Simulation summary

[DFT (PBE)] Nb2SiC [P4/mmm], (110) surface, 4.8 Å film: surface energy = 0.42 J/m2
[PW91] rock-salt lithium chloride [Fm-3m, cubic], (001) face, slab thickness = 15.4 Å (remark: doubtful: it includes the strain energy of another functional's geometry): surface energy = 0.13 J/m2
[PET-OMat-S (machine-learned potential)] tetragonal Ce1 Ru2 Si2 [I4/mmm, tetragonal], (100) face, slab thickness = 4.2 Å: surface energy = 1.87 J/m2
[DFT (PBE)] alpha-chromium, (110) face, slab thickness = 10.1 Å (remark: doubtful): surface energy = 3.26 J/m2; vs observed: Cr (bcc, Im-3m): mean surface energy 2.32 J/m² (best value, extrapolated to 0 K)
[DFT (PBEsol)] alpha-lithium aluminate [R-3m, rhombohedral], (11-20) face, slab thickness = 4.2 Å (remark: doubtful: it includes the strain energy of another functional's geometry): surface energy = 2.32 J/m2
[vdW-DF2] hexagonal Os2 Zr1 [P63/mmc, hexagonal], (10-10) face, slab thickness = 13.4 Å (remark: doubtful: it includes the strain energy of another functional's geometry): surface energy = 2.39 J/m2
[DFT (PBE)] ilmenite magnesium metastannate, (0001) face, slab thickness = 19.0 Å: surface energy = 0.83 J/m2
[DFT (PBEsol)] rutile molybdenum dioxide, (001) face, slab thickness = 6.7 Å: surface energy = 1.67 J/m2
[PET-OMat-S (machine-learned potential)] TaNbAl6 [C2/m], (010) surface, 7.7 Å film: surface energy = 1.92 J/m2
[PET-OMat-S (machine-learned potential)] hexagonal Co3 Ge2 [P-6m2, hexagonal], (11-20) face, slab thickness = 3.9 Å: surface energy = 1.27 J/m2
[SevenNet-0+D3(BJ) (machine-learned potential)] Sr2HfSnO6 [I4/m], (100) surface, 8.7 Å film: surface energy = 1.43 J/m2
[PBEsol+D3(BJ)] wurtzite AlN [P63mc], (10-10) surface, 10.8 Å film (remark: doubtful: it includes the strain energy of another functional's geometry): surface energy = 2.88 J/m2